First-principles data

Calculations on B3-type GaN with cation-site occupancies of 8.33% Mg and 8.33% Hf (relaxed lattice parameters and positions (zero stress), one Ga₄₀Mg₄Hf₄N₄₈ SQS, no configurational averaging) with r2SCAN+rVV10 yield an effective coordination number of N of 4.0 and a mean bond length of N of 1.964 Å.
Calculations on wurtzite AlN alloyed with Zn and Hf at 16.7% and 16.7% of the cation sites, respectively ((0001) film, -2% epitaxial strain, one Al₃₂Zn₈Hf₈N₄₈ SQS supercell) with r2SCAN+rVV10 yield an effective coordination number of N of 3.8 and a mean bond length of N of 1.919 Å.